Relaxed structures from a DFT study of RuO4 adsorbed on bare Al(111)

They can include metastable forms and reference structures, such as a clean host or a free molecule. Learned potentials proposed many of the starting structures, and made any amorphous part.

A slab (Al64O4Ru), relaxed in r2SCAN+rVV10 with the first 32 atoms held:
69
Lattice="11.281 0 0 -5.6405 9.7697 0 0 0 24" pbc="T T F"
Al 0 1.628 5
Al 2.82 1.628 5
Al 5.641 1.628 5
Al 8.461 1.628 5
Al -1.41 4.071 5
Al 1.41 4.071 5
Al 4.23 4.071 5
Al 7.051 4.071 5
Al -2.82 6.513 5
Al 0 6.513 5
Al 2.82 6.513 5
Al 5.641 6.513 5
Al -4.23 8.956 5
Al -1.41 8.956 5
Al 1.41 8.956 5
Al 4.23 8.956 5
Al 1.41 0.814 7.303
Al 4.23 0.814 7.303
Al 7.051 0.814 7.303
Al 9.871 0.814 7.303
Al 0 3.257 7.303
Al 2.82 3.257 7.303
Al 5.641 3.257 7.303
Al 8.461 3.257 7.303
Al -1.41 5.699 7.303
Al 1.41 5.699 7.303
Al 4.23 5.699 7.303
Al 7.051 5.699 7.303
Al -2.82 8.141 7.303
Al 0 8.141 7.303
Al 2.82 8.141 7.303
Al 5.641 8.141 7.303
Al 8.457 0.003 9.595
Al 11.269 0.007 9.595
Al 1.388 2.443 9.591
Al 4.213 2.446 9.577
Al 7.046 2.445 9.596
Al 9.866 2.445 9.595
Al -2.819 4.924 9.632
Al -0.012 4.917 9.62
Al 2.811 4.89 9.578
Al 5.629 4.898 9.577
Al -4.221 7.336 9.624
Al 1.377 7.321 9.62
Al 4.219 7.347 9.592
Al -0.032 9.749 9.629
Al -2.822 9.757 9.625
Al -1.419 7.333 9.844
Al -0.021 1.636 11.925
Al 8.453 1.634 11.929
Al 2.792 1.672 11.889
Al 5.63 1.668 11.884
Al -1.422 4.03 11.888
Al 1.421 4.049 11.878
Al 4.214 4.08 11.882
Al 7.009 4.06 11.882
Al 2.846 6.513 11.877
Al 5.59 6.517 11.891
Al -4.3 8.996 11.888
Al 1.441 8.986 11.886
Al 4.212 8.97 11.925
Al -2.94 6.479 12.122
Al 0.084 6.465 12.127
Al -1.438 9.076 12.123
O -2.718 6.481 13.849
O -0.009 6.565 13.866
O -1.413 8.885 13.854
Ru -1.393 7.317 14.878
O -1.437 7.335 16.536

A slab (Al64O4Ru), relaxed in r2SCAN+rVV10 with the first 32 atoms held:
69
Lattice="11.281 0 0 -5.6405 9.7697 0 0 0 24" pbc="T T F"
Al 0 1.628 5
Al 2.82 1.628 5
Al 5.641 1.628 5
Al 8.461 1.628 5
Al -1.41 4.071 5
Al 1.41 4.071 5
Al 4.23 4.071 5
Al 7.051 4.071 5
Al -2.82 6.513 5
Al 0 6.513 5
Al 2.82 6.513 5
Al 5.641 6.513 5
Al -4.23 8.956 5
Al -1.41 8.956 5
Al 1.41 8.956 5
Al 4.23 8.956 5
Al 1.41 0.814 7.303
Al 4.23 0.814 7.303
Al 7.051 0.814 7.303
Al 9.871 0.814 7.303
Al 0 3.257 7.303
Al 2.82 3.257 7.303
Al 5.641 3.257 7.303
Al 8.461 3.257 7.303
Al -1.41 5.699 7.303
Al 1.41 5.699 7.303
Al 4.23 5.699 7.303
Al 7.051 5.699 7.303
Al -2.82 8.141 7.303
Al 0 8.141 7.303
Al 2.82 8.141 7.303
Al 5.641 8.141 7.303
Al 5.661 0.017 9.62
Al 1.412 2.444 9.575
Al -2.751 4.874 9.565
Al 0.016 4.858 9.646
Al 5.544 4.889 9.565
Al -1.39 7.318 9.597
Al 1.417 7.311 9.625
Al 4.209 7.314 9.608
Al 7.034 7.301 9.574
Al -2.825 9.764 9.553
Al 2.832 9.767 9.623
Al 5.638 9.751 9.559
Al 7.045 2.449 9.688
Al 9.864 2.428 9.677
Al 4.241 2.463 9.678
Al 2.808 4.864 9.654
Al 7.038 4.362 11.637
Al 2.749 1.558 11.838
Al 0.083 1.559 11.856
Al -2.75 6.548 11.876
Al 5.567 6.552 11.907
Al -4.223 8.899 11.866
Al -1.426 8.928 11.854
Al 4.265 8.917 11.897
Al 1.416 4.028 11.995
Al 0.028 6.482 11.98
Al 2.803 6.478 11.999
Al 1.424 8.922 11.986
Al 8.626 1.544 12.119
Al 5.509 1.56 12.094
Al -1.362 4.043 12.132
Al 4.194 4.034 12.166
O 7.061 0.852 12.757
O 8.903 2.957 13.232
O 5.182 2.916 13.267
Ru 7.039 3.52 13.818
O 7.024 4.892 14.804

A slab (Al64O4Ru, net moment 0.8 μB), relaxed in r2SCAN+rVV10 with the first 32 atoms held:
69
Lattice="11.281 0 0 -5.6405 9.7697 0 0 0 24" pbc="T T F"
Al 0 1.628 5
Al 2.82 1.628 5
Al 5.641 1.628 5
Al 8.461 1.628 5
Al -1.41 4.071 5
Al 1.41 4.071 5
Al 4.23 4.071 5
Al 7.051 4.071 5
Al -2.82 6.513 5
Al 0 6.513 5
Al 2.82 6.513 5
Al 5.641 6.513 5
Al -4.23 8.956 5
Al -1.41 8.956 5
Al 1.41 8.956 5
Al 4.23 8.956 5
Al 1.41 0.814 7.303
Al 4.23 0.814 7.303
Al 7.051 0.814 7.303
Al 9.871 0.814 7.303
Al 0 3.257 7.303
Al 2.82 3.257 7.303
Al 5.641 3.257 7.303
Al 8.461 3.257 7.303
Al -1.41 5.699 7.303
Al 1.41 5.699 7.303
Al 4.23 5.699 7.303
Al 7.051 5.699 7.303
Al -2.82 8.141 7.303
Al 0 8.141 7.303
Al 2.82 8.141 7.303
Al 5.641 8.141 7.303
Al 8.455 0.003 9.597
Al 11.266 0.009 9.597
Al 1.387 2.444 9.593
Al 4.213 2.447 9.581
Al 7.046 2.445 9.598
Al 9.865 2.446 9.597
Al -2.821 4.924 9.629
Al -0.012 4.918 9.618
Al 2.81 4.89 9.581
Al 5.628 4.898 9.581
Al -4.22 7.335 9.626
Al 1.376 7.32 9.618
Al 4.218 7.346 9.593
Al -2.821 9.757 9.627
Al -0.033 9.751 9.627
Al -1.416 7.331 9.854
Al -0.023 1.64 11.928
Al 8.45 1.635 11.927
Al 2.79 1.673 11.891
Al 5.629 1.668 11.889
Al -1.422 4.036 11.88
Al 1.419 4.051 11.883
Al 4.212 4.081 11.886
Al 7.01 4.061 11.888
Al 2.842 6.515 11.882
Al 5.586 6.517 11.892
Al -4.304 8.998 11.885
Al 1.434 8.983 11.879
Al 4.208 8.969 11.927
Al -2.942 6.479 12.129
Al -1.438 9.077 12.132
Al 0.084 6.464 12.156
O -2.751 6.518 13.862
O -0.022 6.542 13.913
O -1.425 8.889 13.865
Ru -1.401 7.318 14.886
O -1.545 7.387 16.538

A slab (Al64O4Ru), relaxed in rev-vdW-DF2 with the first 32 atoms held:
69
Lattice="11.4311 0 0 -5.7155 9.8996 0 0 0 24.3192" pbc="T T F"
Al 0 1.65 5.066
Al 2.857 1.65 5.066
Al 5.716 1.65 5.066
Al 8.573 1.65 5.066
Al -1.429 4.125 5.066
Al 1.429 4.125 5.066
Al 4.286 4.125 5.066
Al 7.145 4.125 5.066
Al -2.857 6.6 5.066
Al 0 6.6 5.066
Al 2.857 6.6 5.066
Al 5.716 6.6 5.066
Al -4.286 9.075 5.066
Al -1.429 9.075 5.066
Al 1.429 9.075 5.066
Al 4.286 9.075 5.066
Al 1.429 0.825 7.4
Al 4.286 0.825 7.4
Al 7.145 0.825 7.4
Al 10.002 0.825 7.4
Al 0 3.3 7.4
Al 2.858 3.3 7.4
Al 5.716 3.3 7.4
Al 8.573 3.3 7.4
Al -1.429 5.775 7.4
Al 1.429 5.775 7.4
Al 4.286 5.775 7.4
Al 7.145 5.775 7.4
Al -2.857 8.249 7.4
Al 0 8.249 7.4
Al 2.858 8.249 7.4
Al 5.716 8.249 7.4
Al 0.001 0 9.719
Al -1.421 2.469 9.725
Al 1.416 2.468 9.711
Al 4.283 2.469 9.706
Al 7.155 2.469 9.732
Al 2.859 4.949 9.698
Al -0.006 4.98 9.742
Al 5.719 4.956 9.706
Al -4.259 7.429 9.744
Al 1.4 7.414 9.742
Al 4.287 7.439 9.711
Al -2.846 9.873 9.744
Al 2.868 9.895 9.725
Al -2.839 4.985 9.762
Al -0.02 9.866 9.761
Al -1.425 7.423 10.053
Al 2.854 1.678 12.041
Al 1.464 4.089 12.029
Al 4.299 4.117 12.031
Al 2.906 6.586 12.028
Al 5.688 6.59 12.042
Al -4.334 9.102 12.047
Al 0 1.647 12.083
Al 8.587 1.643 12.11
Al 5.732 1.676 12.063
Al -1.418 4.074 12.065
Al 7.129 4.098 12.063
Al 1.478 9.09 12.063
Al 4.288 9.076 12.083
Al -2.98 6.541 12.319
Al 0.127 6.526 12.329
Al -1.435 9.21 12.321
O -2.732 6.574 14.054
O -0.005 6.628 14.078
O -1.392 8.978 14.058
Ru -1.393 7.401 15.086
O -1.433 7.421 16.756

A slab (Al64O4Ru, net moment 0.3 μB), relaxed in vdW-DF2 with the first 32 atoms held:
69
Lattice="11.5698 0 0 -5.7849 10.0198 0 0 0 24.6144" pbc="T T F"
Al 0 1.67 5.128
Al 2.892 1.67 5.128
Al 5.785 1.67 5.128
Al 8.678 1.67 5.128
Al -1.446 4.175 5.128
Al 1.446 4.175 5.128
Al 4.338 4.175 5.128
Al 7.231 4.175 5.128
Al -2.892 6.68 5.128
Al 0 6.68 5.128
Al 2.892 6.68 5.128
Al 5.785 6.68 5.128
Al -4.338 9.185 5.128
Al -1.446 9.185 5.128
Al 1.446 9.185 5.128
Al 4.338 9.185 5.128
Al 1.446 0.835 7.49
Al 4.338 0.835 7.49
Al 7.231 0.835 7.49
Al 10.124 0.835 7.49
Al 0 3.34 7.49
Al 2.892 3.34 7.49
Al 5.785 3.34 7.49
Al 8.678 3.34 7.49
Al -1.446 5.845 7.49
Al 1.446 5.845 7.49
Al 4.338 5.845 7.49
Al 7.231 5.845 7.49
Al -2.892 8.349 7.49
Al 0 8.349 7.49
Al 2.892 8.349 7.49
Al 5.785 8.349 7.49
Al -1.417 2.511 9.827
Al 1.476 2.457 9.808
Al 7.277 2.526 9.845
Al 2.872 4.988 9.84
Al 4.302 7.518 9.81
Al -5.77 10.006 9.813
Al 2.895 10 9.832
Al 4.376 2.47 9.872
Al 5.819 5.046 9.865
Al -0.029 5.056 9.853
Al -2.824 5.174 9.909
Al -4.268 7.542 9.864
Al 1.336 7.474 9.864
Al -2.797 9.914 9.876
Al -0.016 9.929 9.908
Al -1.408 7.516 11.081
Al 0.047 1.612 12.177
Al 2.97 1.589 12.22
Al 8.762 1.673 12.206
Al 1.544 4.01 12.188
Al -1.382 4.154 12.215
Al 4.373 4.162 12.182
Al 7.309 4.245 12.239
Al 2.856 6.635 12.173
Al 5.654 6.698 12.219
Al -4.337 9.165 12.196
Al 1.475 9.169 12.233
Al 4.327 9.179 12.17
Al 5.937 1.783 12.281
Al 0.255 6.303 13.108
Al -3.324 6.693 13.159
Al -1.167 9.579 13.169
O -2.758 6.596 14.788
O 0.077 6.72 14.78
O -1.449 9.124 14.812
Ru -1.372 7.472 15.837
O -1.38 7.459 17.526

A slab (Al64O4Ru), relaxed in rev-vdW-DF2 with the first 32 atoms held:
69
Lattice="11.4311 0 0 -5.7155 9.8996 0 0 0 24.3192" pbc="T T F"
Al 0 1.65 5.066
Al 2.857 1.65 5.066
Al 5.716 1.65 5.066
Al 8.573 1.65 5.066
Al -1.429 4.125 5.066
Al 1.429 4.125 5.066
Al 4.286 4.125 5.066
Al 7.145 4.125 5.066
Al -2.857 6.6 5.066
Al 0 6.6 5.066
Al 2.857 6.6 5.066
Al 5.716 6.6 5.066
Al -4.286 9.075 5.066
Al -1.429 9.075 5.066
Al 1.429 9.075 5.066
Al 4.286 9.075 5.066
Al 1.429 0.825 7.4
Al 4.286 0.825 7.4
Al 7.145 0.825 7.4
Al 10.002 0.825 7.4
Al 0 3.3 7.4
Al 2.858 3.3 7.4
Al 5.716 3.3 7.4
Al 8.573 3.3 7.4
Al -1.429 5.775 7.4
Al 1.429 5.775 7.4
Al 4.286 5.775 7.4
Al 7.145 5.775 7.4
Al -2.857 8.249 7.4
Al 0 8.249 7.4
Al 2.858 8.249 7.4
Al 5.716 8.249 7.4
Al 5.746 0.009 9.738
Al 1.441 2.473 9.699
Al -2.764 4.937 9.69
Al 5.602 4.953 9.69
Al -1.402 7.407 9.735
Al 1.444 7.385 9.747
Al 4.274 7.403 9.734
Al 7.134 7.398 9.7
Al -2.854 9.892 9.678
Al 2.878 9.886 9.74
Al 5.721 9.877 9.678
Al 4.303 2.5 9.814
Al 7.141 2.478 9.829
Al 9.996 2.453 9.816
Al 0.029 4.911 9.776
Al 2.846 4.918 9.781
Al 7.144 4.444 11.774
Al 0.114 1.568 12.008
Al 2.805 1.563 11.995
Al -4.251 8.997 12.024
Al -1.414 9.027 12.017
Al 4.34 9.012 12.049
Al -2.755 6.622 12.057
Al 5.65 6.633 12.079
Al 1.466 8.997 12.134
Al 5.59 1.539 12.248
Al 1.452 4.069 12.17
Al 0.05 6.548 12.163
Al 2.85 6.536 12.167
Al 8.789 1.52 12.286
Al -1.348 4.085 12.315
Al 4.26 4.066 12.356
O 7.182 0.834 12.864
O 5.298 2.926 13.417
O 9.021 2.974 13.378
Ru 7.156 3.547 13.96
O 7.136 4.892 14.999

A slab (Al64O4Ru), relaxed in vdW-DF2 with the first 32 atoms held:
69
Lattice="11.5698 0 0 -5.7849 10.0198 0 0 0 24.6144" pbc="T T F"
Al 0 1.67 5.128
Al 2.892 1.67 5.128
Al 5.785 1.67 5.128
Al 8.678 1.67 5.128
Al -1.446 4.175 5.128
Al 1.446 4.175 5.128
Al 4.338 4.175 5.128
Al 7.231 4.175 5.128
Al -2.892 6.68 5.128
Al 0 6.68 5.128
Al 2.892 6.68 5.128
Al 5.785 6.68 5.128
Al -4.338 9.185 5.128
Al -1.446 9.185 5.128
Al 1.446 9.185 5.128
Al 4.338 9.185 5.128
Al 1.446 0.835 7.49
Al 4.338 0.835 7.49
Al 7.231 0.835 7.49
Al 10.124 0.835 7.49
Al 0 3.34 7.49
Al 2.892 3.34 7.49
Al 5.785 3.34 7.49
Al 8.678 3.34 7.49
Al -1.446 5.845 7.49
Al 1.446 5.845 7.49
Al 4.338 5.845 7.49
Al 7.231 5.845 7.49
Al -2.892 8.349 7.49
Al 0 8.349 7.49
Al 2.892 8.349 7.49
Al 5.785 8.349 7.49
Al 7.179 7.599 9.729
Al -0.042 0.078 9.767
Al 2.855 0.105 9.782
Al 1.445 2.592 9.772
Al 2.942 5.024 9.791
Al 0.034 5.074 9.812
Al 4.213 7.543 9.787
Al -0.081 9.908 9.829
Al 2.786 10.015 9.806
Al 4.486 2.496 9.86
Al 9.993 2.483 9.873
Al -2.827 4.928 9.891
Al 5.801 4.964 9.899
Al -1.466 7.427 9.882
Al 1.39 7.489 10.583
Al 7.071 1.498 11.485
Al 1.472 4.339 12.026
Al -0.03 1.811 12.105
Al 2.803 1.886 12.122
Al 6.06 6.867 12.099
Al -1.754 9.073 12.116
Al 4.442 9.084 12.084
Al -4.427 9.429 12.061
Al 7.285 4.24 12.231
Al 3.499 6.229 12.267
Al -2.366 6.463 12.432
O 7.472 5.985 12.864
Al 1.393 7.142 13.638
Ru 7.187 2.341 13.686
Al -0.443 5.176 13.728
Al 8.614 0.02 13.832
Al 4.71 2.735 13.878
Al 9.699 2.852 13.924
Al -0.09 9.924 13.879
O 1.407 8.923 14.251
O 5.318 1.318 14.832
O 9.096 1.397 14.82
